Calculated properties

DFT-r2SCAN predicts that a Zn atom (bonded to 4 O at 1.94 to 2.03 Å) in non-crystalline In–Ga–Zn oxide with [In]:[Ga]:[Zn] = 5:1:6 (melt-quench model no. 1, without defects) (remark: such values missed their lab check; a learned potential made the glass) has a quadrupole coupling C_Q of ⁶⁷Zn of -13.4 MHz and a field-gradient asymmetry η of 0.36.
binary-encounter-Bethe (BEB) theory on Hartree-Fock orbitals with an ωB97M-V threshold predicts that gaseous Ru(CO)4(NCMe) (name: (acetonitrile)tetracarbonylruthenium) (remark: not checked against measurements; Hartree-Fock's electronic state may differ from DFT's) has an electron-impact ionization rate coefficient (Maxwellian electrons, kT = 2 eV) of 1.1e-15 m³/s, an electron-impact ionization rate coefficient (Maxwellian electrons, kT = 3 eV) of 5.6e-15 m³/s, an electron-impact ionization rate coefficient (Maxwellian electrons, kT = 5 eV) of 2.8e-14 m³/s and an electron-impact ionization rate coefficient (Maxwellian electrons, kT = 10 eV) of 1.4e-13 m³/s.
r2SCAN+SOC + Boltzmann transport predicts that AuCu3-type Sn<sub>3</sub>Y in Pm-3m (remark: the same calculation in r2SCAN missed its lab check; the phonons aren't converged; the mean free path is too short for Boltzmann transport to be reliable) has a phonon-limited resistivity at 295 K of 33.7 μΩ cm, a phonon-limited resistivity at 373 K of 41.9 μΩ cm and a phonon-limited resistivity at 673 K of 71.5 μΩ cm.
B2GP-PLYP-D3(BJ)//ωB97X-D3(BJ) gives the gas-phase dissociative ionization e⁻ + GeCl3(SMe) → GeCl2(SMe) + Cl⁺ + 2 e⁻ (remark: not checked against measurements) a thermochemical threshold energy at 0 K of 16.66 eV.
HSE06-D3(BJ)//r2SCAN+rVV10 gives the reaction Ge2H6(g) → GeH3* + GeH3* (dissociative adsorption) at the two atoms of one dimer (bare Si and bare Si) on H-precovered Si(001)-(2×1), reaction site excepted, with one C atom as the nearest non-bonded top-layer neighbour of like type (slab model with a 2.36 nm² lateral cell) (remark: not checked against measurements) an adsorption energy before reaction (negative if bound) of -0.63 eV and a reaction energy (from the separated reactants to the product, at the best site found) of -2.86 eV.
HISS gives an O vacancy near the interface of amorphous HfO2 on amorphous In3GaZn2O8 (0.5 Å into the amorphous In3GaZn2O8 from interface 2, total charge 0, reaction: the O vacancy + H2 → 2 H on its cations) (remark: one path at one site in one model; may include a change elsewhere in the stack; not checked against measurements) an energy of the final state relative to the neutral site alone and H2 in the gas of 0.47 eV.
rev-vdW-DF2 gives Mo(c-CCHCHCHCH)(CO)2(NO)* → Mo(CO)2(NO)* + c-CCHCHCHCH* on Mo(111) (remark: this method missed its lab check; the barrier may be far too high, as the path may not begin at the reactant's lowest pose; no saddle was found on the path) an energy of the proposed path's top above the adsorbed reactant of 0.46 eV.
r2SCAN+rVV10 predicts that an unsupported (-101) nanosheet comprising 8 cationic layers of m-Hf<sub>0.5</sub>Zr<sub>0.5</sub>O<sub>2</sub> (P21/c) (Hf planes alternating with Zr planes, each surface with 3 excess O bound as peroxo species per 35 Å² cell) (remark: not checked against measurements; rough) has an energy of a triplet state above the singlet of 3.2 eV.
PBEsol on rescaled r2SCAN geometries gives an unsupported (100) film with a thickness of 1.02 nm, made of ScAl<sub>3</sub> in Pm-3m (5 atomic layers, Al-terminated on both sides, T = 300 K, transport along [010]) (remark: not checked against measurements) a ballistic conductance per width of 6.90 G₀/nm, a ballistic conductance per cross-sectional area of 0.525 ×10¹⁵ S/m², a ratio to the bulk's ballistic conductance per area of 0.899 and a ratio to the bulk's conductivity (at the same constant relaxation time) of 0.823.
r2SCAN+rVV10 predicts that the etch step (*O)2SiF2 + HF(g) + H2O(g) → (*O)SiF3 + *OH + H2O(g) (HF breaking the Si-O back bond, with H2O as the proton's relay; once the site has reacted with 1 HF) on α-cristobalite SiO<sub>2</sub>(101) with 4.9 × 10¹⁴ F atoms per cm² (periodic surface cell, 1.63 nm² in area) has a lower bound on the transition state's imaginary frequency of 115 cm-1.
harmonic transition-state theory on rev-vdW-DF2 gives the elementary step CH<sub>3</sub>C(CH<sub>2</sub>)(O)C(CH<sub>2</sub>)CH<sub>2</sub>* + O* → CH<sub>3</sub>C(CH<sub>2</sub>)(O)C(CH)CH<sub>2</sub>* + OH* on Ru(10-11) (remark: this method missed its lab check on barriers) a log10 of the forward rate constant in s⁻¹ (200 °C, per site at unit coverages) of -2.0, a log10 of the forward rate constant in s⁻¹ (300 °C, per site at unit coverages) of 0.6, a log10 of the forward rate constant in s⁻¹ (400 °C, per site at unit coverages) of 2.5 and a log10 of the backward rate constant in s⁻¹ (300 °C, per site at unit coverages) of 2.9.
DFT-r2SCAN gives an O atom (bonded to 4 Zn; 3.93 Å from the defect) at an O vacancy holding two H (charge +2; as one H on metal and a hydroxyl; the missing O was bonded to 2 Ga and 1 Zn; nearest metals Ga at 1.7 Å, Ga at 2.1 Å, Zn at 2.2 Å, Zn at 3.3 Å and Zn at 3.5 Å) in amorphous gallium-zinc oxide (1:1 Ga:Zn) (remark: not checked against measurements; a learned potential made the glass; without the cell's charged background, about 0.2 eV higher per unit of positive charge; with the core hole its sign may differ) an initial-state O 1s binding-energy shift (relative to its element's mean in the defect-free film) of 0.18 eV and an initial-state O 1s binding-energy shift (relative to the same atom without the defect) of -0.02 eV.
optB88-vdW//r2SCAN+rVV10 predicts that the reaction Si-H* + Mo(cht)(CO)3 → Si-Mo(CO)3(cht·H)* (Mo(cht)(CO)3 = tricarbonyl(cycloheptatriene)molybdenum) on Si(100)-(2×1) with H-Si-Si-H surface dimers (one H per dimer atom) (1.18 nm² of surface per supercell) (remark: r2SCAN+rVV10 missed its lab check on barriers) has an activation barrier (from the adsorbed state) of 1.10 eV and a transition-state energy (relative to the separated reactants) of 0.39 eV.
r2SCAN molecular dynamics predicts that one impact of a neutral 6.8 eV Xe atom on bare Pt(111) (incident at 30° from the normal, on a line that passes 1.38 Å from Pt at the top and 1.69 Å from Pt at the top, slab at 0 K, depths below the host's highest atom, negative above it) (remark: one trajectory, not a mean) has a kinetic energy of the slab (at 376.7 fs) of 2.28 eV and a kinetic energy of the slab (at 418.7 fs) of 1.54 eV.
HSE06 on r2SCAN geometries predicts that an In atom (bonded to 5 O and 1 H; to 5 O without the defect; 2.06 Å from the defect) at interstitial H (charge -1; as H on metal; nearest metals In at 1.9 Å, In at 2.1 Å, In at 2.8 Å, In at 2.8 Å and Zn at 2.9 Å) in reduced-density amorphous InGaZnO<sub>4</sub> (ρ = 4.75 g cm⁻³) (remark: such values missed their lab check, which had only other elements; a learned potential made the glass; the structure isn't a minimum in HSE06; usually not the lowest form at this charge) has a quadrupole coupling C_Q of ¹¹⁵In of 224 MHz.
LAK ΔSCF on r2SCAN geometries gives an O atom (neighbours In at 2.04 Å (which has 5 O), In at 2.14 Å (5 O), In at 2.18 Å (5 O), In at 2.19 Å (6 O); 3.24 Å from the defect) at an O vacancy holding one H (charge +1; as H on metal; the missing O was bonded to 3 In; nearest metals In at 2.0 Å, In at 2.2 Å, In at 2.5 Å, In at 3.2 Å and In at 3.7 Å) in non-crystalline In<sub>2</sub>O<sub>3</sub> (remark: not checked against measurements; a learned potential made the glass; without the cell's charged background, about 0.2 eV higher per unit of positive charge) a core-level O 1s binding-energy shift (relative to its element's mean in the defect-free film) of 0.40 eV.
DFT-r2SCAN gives an ordered alloy with Cd substituting for 1 of 8 Ga atoms in GaAs in F-43m (cell formula Ga<sub>7</sub>CdAs<sub>8</sub>, SG F-43m, charge 0, tensile axis [111], other σ<sub>ij</sub> = 0) a distance between the Ga-As neighbours that the load stretches most (at 12.5% tensile strain) of 2.773 Å, a distance between the Ga-As neighbours that the load stretches most (at 15% tensile strain) of 2.897 Å, a distance between the Ga-As neighbours that the load stretches most (at 16.2% tensile strain) of 2.984 Å and a distance between the Ga-As neighbours that the load stretches most (at 17.5% tensile strain) of 3.351 Å.
PBE0-D3(BJ) predicts that the gas-phase reaction [AlH2(NEtMe)]2 → 2 AlH2(NEtMe) (remark: not checked against measurements) has a dissociation enthalpy at 298 K of 234.4 kJ/mol and a reaction entropy at 298 K and 1 bar of 219 J/(mol K).
ωB97X-D3(BJ) gives gaseous AlMeCl⁻ (singlet, anion of: chloro(methyl)aluminium) a Al-C distance of 2.035 Å, a Al-Cl distance of 2.301 Å and a C-Al-Cl angle of 95 degrees.
LAK on r2SCAN geometries gives a Ga atom (neighbours O at 1.83, 1.86, 1.86 and 1.89 Å; nearest metal Zn at 2.91 Å; 5.05 Å from the defect) at an O vacancy (charge +1; the missing O was bonded to 4 Zn; nearest metals Zn at 1.8 Å, Zn at 2.3 Å, Zn at 2.5 Å, Zn at 2.7 Å and Zn at 3.1 Å) in amorphous gallium-zinc oxide (1:5 Ga:Zn) (remark: a learned potential made the glass; it may ionize in a larger cell; this form is never the stable one in HSE06) a net s spin on the atom (in its PAW sphere) of 0.004 electrons, a net p spin on the atom (in its PAW sphere) of 0.004 electrons and a net d spin on the atom (in its PAW sphere) of 0.001 electrons.
rev-vdW-DF2 gives Ti(HN(CH3)2)(N(CH3)2)CpN adsorbed on N/Ti-terminated TiN(100) (remark: some starts fell apart, so it may be short-lived) a net Bader charge on the adsorbate of -0.56 e, a work function change on adsorption (one adsorbate per 1.34 nm²) of -0.37 eV and a highest harmonic wavenumber of the adsorbate of 3157 cm-1.
ωB97M-V//ωB97X-D3(BJ) predicts that gaseous (CH3)2SiHOSi(CH3)2 (remark: not checked against measurements) has an adiabatic ionization energy of 5.69 eV.
r2SCAN+rVV10 predicts that Mg-Ge co-doped wurtzite AlN with 8.33% Mg and 8.33% Ge on the cation sites (fully relaxed Al<sub>40</sub>Mg<sub>4</sub>Ge<sub>4</sub>N<sub>48</sub> supercell, one special quasi-random structure) has a longitudinal sound speed along c at open circuit of 10.51 km/s.
ωB97X-D3(BJ) (ωB97X-V for some structures) gives the gas-phase oxidative addition Mo(CO)5 + Si2H6 → Mo(SiH3)2(CO)5 an activation entropy at 298 K and 1 bar (from separated reactants, singlet path) of -155.0 J/(mol K) and a zero-point contribution to the activation enthalpy (from separated reactants, singlet path) of 4.1 kJ/mol.